| Compound | System | Functional | Remark | Result |
|---|---|---|---|---|
| amorphous multicomponent oxide with In, Ga and Zn cations in a mole ratio of 1:3:2 | Zn atom (neighbours O at 1.94, 2.02, 2.05 and 2.13 Å; nearest metal Ga at 2.95 Å; 1.86 Å from the defect) at an O vacancy (charge +1; the missing O was bonded to 2 Ga and 1 Zn; nearest metals Ga at 1.6 Å, Zn at 1.9 Å, Ga at 2.5 Å, Ga at 3.0 Å and In at 3.5 Å) | LAK on r2SCAN geometries | not checked against measurements; a learned potential made the glass; it may ionize in a larger cell; the isotropic part lacks core polarization; this form is never the stable one in HSE06 | ⁶⁷Zn Fermi contact coupling constant 41.6 MHz; ⁶⁷Zn hyperfine principal value (smallest in magnitude) 38.5 MHz; intermediate-magnitude principal value of the ⁶⁷Zn hyperfine tensor 39.4 MHz; principal ⁶⁷Zn hyperfine coupling constant of largest magnitude 46.8 MHz |
| a-InGaZnO4 (cooling rate 3 K/ps) | Zn atom (neighbours O at 1.95, 2.01, 2.06, 2.09 and 2.13 Å; nearest metal Ga at 2.97 Å; 4.4 Å from the defect) at interstitial H (charge 0; as H on metal; nearest metals Zn at 1.7 Å, Ga at 2.1 Å, Zn at 2.8 Å, Ga at 3.2 Å and In at 3.4 Å) | LAK on r2SCAN geometries | a learned potential made the glass; the isotropic part lacks core polarization; this form is never the stable one in HSE06 | ⁶⁷Zn Fermi contact coupling constant -0.9 MHz; ⁶⁷Zn hyperfine principal value (smallest in magnitude) 1.3 MHz; intermediate-magnitude principal value of the ⁶⁷Zn hyperfine tensor -1.8 MHz; principal ⁶⁷Zn hyperfine coupling constant of largest magnitude -2.2 MHz |
| amorphous In-Ga-Zn oxide (In:Ga:Zn = 5:1:3) | Zn atom (neighbours O at 1.91, 1.98, 1.99 and 2.32 Å; nearest metal Ga at 2.91 Å; 4.74 Å from the defect) at an O vacancy holding one H (charge 0; as H on metal; the missing O was bonded to 2 In, 1 Ga and 1 Zn; nearest metals In at 2.0 Å, In at 2.0 Å, In at 2.6 Å, In at 3.3 Å and Ga at 3.5 Å) | LAK on r2SCAN geometries | not checked against measurements; a learned potential made the glass; the structure isn't a minimum in HSE06; it may ionize in a larger cell; the isotropic part lacks core polarization; this form is never the stable one in HSE06 | ⁶⁷Zn Fermi contact coupling constant 38.1 MHz; ⁶⁷Zn hyperfine principal value (smallest in magnitude) 37.5 MHz; intermediate-magnitude principal value of the ⁶⁷Zn hyperfine tensor 37.5 MHz; principal ⁶⁷Zn hyperfine coupling constant of largest magnitude 39.3 MHz |
| amorphous multicomponent oxide with In, Ga and Zn cations in a mole ratio of 2:1:1 | Zn atom (neighbours O at 1.94, 1.95, 2.05 and 2.27 Å; H at 1.67 Å; nearest metal In at 2.99 Å; 1.67 Å from the defect) at an O vacancy holding two H (charge +1; as two H on metals; the missing O was bonded to 1 In, 1 Ga and 2 Zn; nearest metals In at 1.8 Å, Zn at 2.2 Å, Zn at 2.2 Å, Ga at 2.3 Å and Zn at 3.5 Å) | LAK on r2SCAN geometries | a learned potential made the glass; the structure isn't a minimum in HSE06; the isotropic part lacks core polarization; this form is never the stable one in HSE06 | ⁶⁷Zn Fermi contact coupling constant -56.4 MHz; ⁶⁷Zn hyperfine principal value (smallest in magnitude) -45.3 MHz; intermediate-magnitude principal value of the ⁶⁷Zn hyperfine tensor -48.4 MHz; principal ⁶⁷Zn hyperfine coupling constant of largest magnitude -75.5 MHz |
| amorphous multicomponent oxide with In, Ga and Zn cations in a mole ratio of 1:2:1 | Zn atom (neighbours O at 1.89, 1.89 and 1.91 Å; H at 1.86 Å; nearest metal Zn at 3.04 Å; 1.86 Å from the defect) at an O vacancy holding two H (charge +1; as H2; the missing O was bonded to 2 In, 1 Ga and 1 Zn; nearest metals Zn at 2.3 Å, In at 2.3 Å, In at 2.5 Å, Ga at 2.5 Å and In at 3.3 Å) | HSE06 on r2SCAN geometries | not checked against measurements; a learned potential made the glass; the isotropic part lacks core polarization; this form is never the stable one in HSE06 | ⁶⁷Zn Fermi contact coupling constant 59.5 MHz; ⁶⁷Zn hyperfine principal value (smallest in magnitude) 52.1 MHz; intermediate-magnitude principal value of the ⁶⁷Zn hyperfine tensor 53.8 MHz; principal ⁶⁷Zn hyperfine coupling constant of largest magnitude 72.5 MHz |
| amorphous GaZnO_x (Ga/Zn = 2/1) | Zn atom (neighbours O at 1.91, 1.95, 2.05 and 2.09 Å; nearest metal Ga at 2.85 Å; 5.24 Å from the defect) at an O vacancy holding one H (charge 0; as H on metal; the missing O was bonded to 2 Ga and 1 Zn; nearest metals Ga at 1.7 Å, Ga at 2.1 Å, Zn at 2.2 Å, Ga at 3.1 Å and Ga at 3.3 Å) | r2SCAN | not checked against measurements; a learned potential made the glass; it may ionize in a larger cell; the isotropic part lacks core polarization; this form is never the stable one in HSE06 | ⁶⁷Zn Fermi contact coupling constant 18.9 MHz; ⁶⁷Zn hyperfine principal value (smallest in magnitude) 17.9 MHz; intermediate-magnitude principal value of the ⁶⁷Zn hyperfine tensor 18.3 MHz; principal ⁶⁷Zn hyperfine coupling constant of largest magnitude 20.5 MHz |
| amorphous GaZnO_x (Ga/Zn = 1/5) | Zn atom (neighbours O at 1.88, 1.92, 1.99 and 2.20 Å; nearest metal Zn at 2.62 Å; 4.67 Å from the defect) at an O vacancy (charge +1; the missing O was bonded to 5 Zn; nearest metals Zn at 2.2 Å, Zn at 2.2 Å, Zn at 2.3 Å, Zn at 2.4 Å and Zn at 2.7 Å) | r2SCAN | not checked against measurements; a learned potential made the glass; it may ionize in a larger cell; the isotropic part lacks core polarization; this form is never the stable one in HSE06 | ⁶⁷Zn Fermi contact coupling constant 13.6 MHz; ⁶⁷Zn hyperfine principal value (smallest in magnitude) 12.6 MHz; intermediate-magnitude principal value of the ⁶⁷Zn hyperfine tensor 13.0 MHz; principal ⁶⁷Zn hyperfine coupling constant of largest magnitude 15.2 MHz |
| amorphous InZnO_x (In/Zn = 1/5) | metal with the most spin at interstitial H (charge 0; with a neutral H atom or a hole on O) | LAK on r2SCAN geometries | a learned potential made the glass; the isotropic part lacks core polarization; such forms are almost never the stable ones; some sites aren't minima in HSE06; some sites ionize in HSE06 | isotropic ⁶⁷Zn hyperfine coupling (mean over 10 sites where that is Zn) -31.0 MHz; isotropic ⁶⁷Zn hyperfine coupling (lowest of 10 sites where that is Zn) -52.0 MHz; isotropic ⁶⁷Zn hyperfine coupling (highest of 10 sites where that is Zn) 1.0 MHz; scatter (1σ) of the isotropic ⁶⁷Zn hyperfine coupling (over 10 sites where that is Zn) 17 MHz |
| amorphous GaZnO_x (Ga/Zn = 1/2) | Zn atom (neighbours O at 1.94, 1.95, 1.98 and 2.17 Å; nearest metal Ga at 3.01 Å; 5.29 Å from the defect) at an O vacancy holding one H (charge 0; as H on metal; the missing O was bonded to 2 Ga and 1 Zn; nearest metals Zn at 1.9 Å, Ga at 2.0 Å, Ga at 2.0 Å, Zn at 2.5 Å and Ga at 3.3 Å) | r2SCAN | not checked against measurements; a learned potential made the glass; it may ionize in a larger cell; the isotropic part lacks core polarization; this form is never the stable one in HSE06 | ⁶⁷Zn Fermi contact coupling constant 33.1 MHz; ⁶⁷Zn hyperfine principal value (smallest in magnitude) 31.9 MHz; intermediate-magnitude principal value of the ⁶⁷Zn hyperfine tensor 32.8 MHz; principal ⁶⁷Zn hyperfine coupling constant of largest magnitude 34.6 MHz |
| amorphous InZnO_x (In/Zn = 1/1) | Zn atom (neighbours O at 1.98, 2.00, 2.01, 2.08 and 2.47 Å; H at 1.70 Å; nearest metal Zn at 2.89 Å; 1.7 Å from the defect) at interstitial H (charge 0; as H on metal; nearest metals Zn at 1.7 Å, In at 2.1 Å, In at 2.4 Å, In at 3.0 Å and In at 3.3 Å) | LAK on r2SCAN geometries | a learned potential made the glass; the structure isn't a minimum in HSE06; the isotropic part lacks core polarization; this form is never the stable one in HSE06 | ⁶⁷Zn Fermi contact coupling constant -63.0 MHz; ⁶⁷Zn hyperfine principal value (smallest in magnitude) -48.1 MHz; intermediate-magnitude principal value of the ⁶⁷Zn hyperfine tensor -54.4 MHz; principal ⁶⁷Zn hyperfine coupling constant of largest magnitude -86.6 MHz |
| amorphous multicomponent oxide with In, Ga and Zn cations in a mole ratio of 2:1:2 | Zn atom (neighbours O at 1.93, 1.96 and 2.01 Å; nearest metal Zn at 2.81 Å; 1.47 Å from the defect) with the most spin in its sphere at an O vacancy (charge +1; the missing O was bonded to 1 In and 3 Zn; nearest metals Zn at 1.5 Å, Zn at 2.1 Å, In at 2.5 Å, Zn at 3.5 Å and Ga at 3.6 Å) | r2SCAN | not checked against measurements; a learned potential made the glass; it may ionize in a larger cell; the isotropic part lacks core polarization; this form is never the stable one in HSE06 | ⁶⁷Zn Fermi contact coupling constant 383 MHz; ⁶⁷Zn hyperfine principal value (smallest in magnitude) 372 MHz; intermediate-magnitude principal value of the ⁶⁷Zn hyperfine tensor 373 MHz; principal ⁶⁷Zn hyperfine coupling constant of largest magnitude 404 MHz |
| amorphous GaZnO_x (Ga/Zn = 1/1) | Zn atom (neighbours O at 1.93, 1.94 and 1.97 Å; nearest metal Ga at 3.09 Å; 1.9 Å from the defect) at an O vacancy (charge +1; the missing O was bonded to 2 Ga and 1 Zn; nearest metals Ga at 1.9 Å, Zn at 1.9 Å, Ga at 2.5 Å, Zn at 3.0 Å and Ga at 3.4 Å) | r2SCAN | not checked against measurements; a learned potential made the glass; the isotropic part lacks core polarization; this form is never the stable one in HSE06 | ⁶⁷Zn Fermi contact coupling constant 104 MHz; ⁶⁷Zn hyperfine principal value (smallest in magnitude) 95.0 MHz; intermediate-magnitude principal value of the ⁶⁷Zn hyperfine tensor 98.0 MHz; principal ⁶⁷Zn hyperfine coupling constant of largest magnitude 118 MHz |
| amorphous multicomponent oxide with In, Ga and Zn cations in a mole ratio of 1:3:6 | Zn atom (neighbours O at 1.89, 2.07 and 2.10 Å; nearest metal Ga at 2.79 Å; 1.72 Å from the defect) at an O vacancy (charge +1; the missing O was bonded to 1 Ga and 2 Zn; nearest metals Zn at 1.7 Å, Ga at 1.7 Å, Zn at 2.3 Å, Zn at 2.6 Å and Ga at 3.3 Å) | LAK on r2SCAN geometries | not checked against measurements; a learned potential made the glass; the isotropic part lacks core polarization; this form is never the stable one in HSE06 | ⁶⁷Zn Fermi contact coupling constant 193 MHz; ⁶⁷Zn hyperfine principal value (smallest in magnitude) 182 MHz; intermediate-magnitude principal value of the ⁶⁷Zn hyperfine tensor 186 MHz; principal ⁶⁷Zn hyperfine coupling constant of largest magnitude 210 MHz |
| amorphous InZnO_x (In/Zn = 1/3) | Zn atom (neighbours O at 1.94, 1.97, 2.03 and 2.24 Å; nearest metal Zn at 2.75 Å; 2.28 Å from the defect) at an O vacancy (charge +1; the missing O was bonded to 2 In and 2 Zn; nearest metals In at 1.8 Å, Zn at 2.3 Å, In at 2.6 Å, Zn at 3.2 Å and Zn at 3.3 Å) | LAK on r2SCAN geometries | not checked against measurements; a learned potential made the glass; it may ionize in a larger cell; the isotropic part lacks core polarization; this form is never the stable one in HSE06 | ⁶⁷Zn Fermi contact coupling constant 10.9 MHz; ⁶⁷Zn hyperfine principal value (smallest in magnitude) 8.6 MHz; intermediate-magnitude principal value of the ⁶⁷Zn hyperfine tensor 9.9 MHz; principal ⁶⁷Zn hyperfine coupling constant of largest magnitude 14.3 MHz |
| amorphous InZnO_x (In/Zn = 5/1) | Zn atom (neighbours O at 1.97, 2.02, 2.07 and 2.08 Å; H at 1.70 Å; nearest metal Zn at 2.76 Å; 1.7 Å from the defect) at an O vacancy holding two H (charge +1; as two H on metals; the missing O was bonded to 3 In; nearest metals In at 2.1 Å, In at 2.1 Å, In at 2.2 Å, Zn at 3.3 Å and Zn at 3.4 Å) | r2SCAN | a learned potential made the glass; the structure isn't a minimum in HSE06; the isotropic part lacks core polarization; this form is never the stable one in HSE06 | ⁶⁷Zn Fermi contact coupling constant -57.1 MHz; ⁶⁷Zn hyperfine principal value (smallest in magnitude) -46.1 MHz; intermediate-magnitude principal value of the ⁶⁷Zn hyperfine tensor -49.7 MHz; principal ⁶⁷Zn hyperfine coupling constant of largest magnitude -75.5 MHz |
| amorphous multicomponent oxide with In, Ga and Zn cations in a mole ratio of 1:1:4 | Zn atom (neighbours O at 1.92, 1.96 and 1.98 Å; nearest metal Zn at 2.74 Å; 1.99 Å from the defect) with the most spin in its sphere at an O vacancy (charge +1; the missing O was bonded to 4 Zn; nearest metals Zn at 2.0 Å, Zn at 2.1 Å, Zn at 2.2 Å, Zn at 3.2 Å and Zn at 3.3 Å) | r2SCAN | not checked against measurements; a learned potential made the glass; the isotropic part lacks core polarization; this form is never the stable one in HSE06 | ⁶⁷Zn Fermi contact coupling constant 229 MHz; ⁶⁷Zn hyperfine principal value (smallest in magnitude) 218 MHz; intermediate-magnitude principal value of the ⁶⁷Zn hyperfine tensor 220 MHz; principal ⁶⁷Zn hyperfine coupling constant of largest magnitude 248 MHz |